Formula; Space group; Method; Volume [Å³/atom]
AcNbON2; P4mm, tetragonal; DFT (r2SCAN); 14
Rh2Cm5O12; C2/m; DFT (r2SCAN); 14